Simulation summary

When MgHgPb₂P₄ in I4̄ is calculated with PET-OMAD-S (machine-learned potential), the stiffness matrix element C44 is 29.22 GPa, the Hill-averaged Poisson ratio is 0.328, the polycrystalline longitudinal sound velocity is 3.684 km s⁻¹, the S-wave velocity of the polycrystalline material is 1.863 km s⁻¹ and the θD from the mean sound velocity is 209.1 K.

When Ta2CN in I41/amd is calculated with MACE-MPA-0 (machine-learned potential), the average volume per atom is 11.2 Å³/atom.

We ran DFT (PBEsol) on Pb₃SSe₂ in P3̄m1 and found that its stiffness matrix element C44 is 49.30 GPa, its Hill-averaged Poisson ratio is 0.265, its polycrystalline longitudinal sound velocity is 3.446 km s⁻¹, its S-wave velocity of the polycrystalline material is 1.948 km s⁻¹ and its θD from the mean sound velocity is 214.1 K.

We ran hybrid DFT (HSE06) on SrVSbO₆ in P1 and found that its optical transition energy (median) is 8.000 eV.

When MgMnMo2O8 in P2 is calculated with SCAN0, the theoretical band gap Eg is 3.50 eV.

When Ti₆W₅Al in Immm (ε_[100] = +1.5%, uniaxial) is calculated with PET-OMat-S (machine-learned potential), the average volume per atom is 16.2 Å³/atom.

When Pb5CdSn2S8 in Cm is calculated with PET-OMat-S (machine-learned potential) (remark: without LO-TO splitting), the maximum zone-center phonon frequency (no LO-TO splitting) is 236 cm⁻¹.

We ran optB88-vdW+U on NpOSe in P4/nmm (ε_[100] = +2.4%, uniaxial) (remark: doubtful) and found that its theoretical band gap Eg is 0.00 eV.

We ran hybrid DFT (HSE06) on NiAuCu₂In₈ in I4/mmm and found that its heat of formation is -0.14 eV atom⁻¹.

We ran WC on MgInSnSb in P4mm (+0.75% uniaxial strain along [001]) and found that its theoretical band gap Eg is 0.00 eV.

When ZrSeTe in I2₁2₁2₁ (ε_[010] = -0.5%, uniaxial) is calculated with hybrid DFT (HSE06), the theoretical band gap Eg is 1.72 eV.

When KScSSe in R3m is calculated with DFT (r2SCAN), the θD from the mean sound velocity is 351.9 K.

When spinel TiS₂ is calculated with PET-MAD-S 1.6 (machine-learned potential), the heat of formation is -1.52 eV atom⁻¹. Measurements on TiS2 (α, P-3m1) find a formation enthalpy of -97.3 kcal/mol (298 K).

When ScVB₂O₆ in R3̄ is calculated with DFT (r2SCAN), the largest local magnetic moment (spin contribution) is 1.577 Bohr magnetons.

We ran DFT (r2SCAN) on MnFeGe₂ in P4/mmm (lattice parameters set to MnFeSi₂ values) and found that its stiffness matrix element C12 is 276.5 GPa, its stiffness matrix element C13 is 261.7 GPa, its stiffness matrix element C33 is 523.0 GPa, its stiffness matrix element C44 is 98.22 GPa, its largest local magnetic moment (spin contribution) is 0.954 Bohr magnetons and its Hill-averaged Poisson ratio is 0.355.

When RuCo3 in P-6m2 is calculated with OFR2, the average volume per atom is 11.2 Å³/atom.